{"formula": "alpha-quartz silica", "case": "Ga–Al complex (GaSi–AlSi), charge -1, C1 symmetry, atom: the defect's Al, with 4 O as neighbours", "xc": "r2SCAN", "on-site force constant (stiffest axis, with all other atoms held) [eV/Å²]": 37.8, "on-site force constant (middle axis, with all other atoms held) [eV/Å²]": 32.0, "on-site force constant (softest axis, with all other atoms held) [eV/Å²]": 18.2}